Computed values

TaW2SnS8, Cl substituting for S (next to 3 W) in a sheet, 1 in 32 by HSE06 (remark: doubtful) => E$_{vac}$ − E$_{F}$ 6.07 eV
Zn7S3TeSe3 in Cm by PBEsol => E$_{form}$ -0.67 eV atom⁻¹
Pt3TeSSe4 in P3m1, neutral antisite Te on the Se sublattice (site 4 of 4), 36-atom supercell by HSE12s => DOS near E$_{F}$ (about ±0.4 eV) 0.166 states/eV per atom
ZrNb$_{2}$MoS$_{8}$ in P3m1 by PBEsol+DMFT => largest screened d-shell local moment in the paramagnetic phase 0.294 μB, largest instantaneous d-shell moment m$_{inst}$ 1.771 μB
MoCr$_{3}$Rh$_{4}$ in I4/mmm, (100) facet, 5.6 Å thick film by SevenNet-l3i5 (machine-learned potential) (remark: not the ground state) => surface energy per unit area 2.04 J/m2
Cd$_{5}$HgSSe$_{5}$ in R3, substitutional Mg on the Cd site (MgCd) (site 2 of 3), 1/10 substitution by HISS => calculated maximum gap around the Fermi energy 1.848 eV, calculated electronic gap between occupied and empty levels 1.848 eV
In3Ga2Te5 in C2/m by r²SCAN => DOS near E$_{F}$ (about ±0.4 eV) 0.400 states/eV per atom
Ba$_{3}$OS$_{2}$ in P$\bar{3}$m1 by HSE06 => calculated maximum gap around the Fermi energy 3.048 eV, calculated electronic gap between occupied and empty levels 3.048 eV
MgCdHg2S4 in P-4m2 by r²SCAN => atomic volume 25.0 Å³/atom
Ni$_{5}$Pd$_{3}$Cu$_{4}$Sn$_{4}$ in Pmmm by r2SCAN+rVV10 => atomic volume 13.7 Å³/atom
Al$_{2}$SiS in I$\bar{4}$2d by r²SCAN => E$_{form}$ -0.45 eV atom⁻¹
MoCr$_{8}$ in I4/mmm, (101) facet, 5.4 Å thick film by PET-OMat-S (machine-learned potential) => surface energy per unit area 3.27 J/m2
LuCuAs$_{2}$ in P4/nmm by rev-vdW-DF2 (remark: doubtful: it includes the strain energy of another functional's geometry) => E$_{form}$ -0.75 eV atom⁻¹
TiCoAl$_{2}$ in R$\bar{3}$m, (11$\bar{2}$0) facet, 6.9 Å thick film by EAM (force field) => surface energy per unit area 1.31 J/m2
GaAl$_{2}$P$_{2}$Sb in I$\bar{4}$m2, substitutional In on the Al site (InAl), 1/10 substitution by LDA => calculated maximum gap around the Fermi energy 0.915 eV, calculated electronic gap between occupied and empty levels 0.915 eV
ordered PbS$_{0.6}$Te$_{0.4}$ in R$\bar{3}$m, (010) facet, 4.3 Å thick film by HISS => electron affinity (EA) 3.09 eV
MgCdZn$_{4}$S$_{2}$Se$_{4}$ in P1 by r2SCAN-L (remark: doubtful: it includes the strain energy of another functional's geometry) => mixing energy relative to MgZn$_{2}$SSe$_{2}$ and CdZn$_{2}$SSe$_{2}$ in the Cm structure 1.414 meV/atom
Zr$_{5}$Al$_{2}$Sb in Fmmm, substitutional Sn on the Sb site (SnSb), 1/4 substitution by r²SCAN => DOS near E$_{F}$ (about ±0.4 eV) 1.069 states/eV per atom
BaPtGa in P213, (001) surface, 13.6 Å film by PBEsol => DOS near E$_{F}$ (about ±0.2 eV) 0.590 states/eV per atom
Rh$_{2}$In$_{9}$ in P2$_{1}$/c, (001) facet, 14.5 Å thick film by BEEF-vdW => E$_{vac}$ − E$_{F}$ 4.25 eV
TaSiGe in P3112 by AM05 => DOS near E$_{F}$ (about ±0.4 eV) 0.307 states/eV per atom
Ti$_{2}$VSi$_{6}$ in C222, (001) facet, 6.5 Å thick film by PBEsol => DOS near E$_{F}$ (about ±0.2 eV) 0.921 states/eV per atom
Ba2ScPbO6 in Fm-3m by r²SCAN => a 8.451 Å
NaSr2O6I in Fm-3m by MACE-MPA-0 (machine-learned potential) => E$_{form}$ -1.95 eV atom⁻¹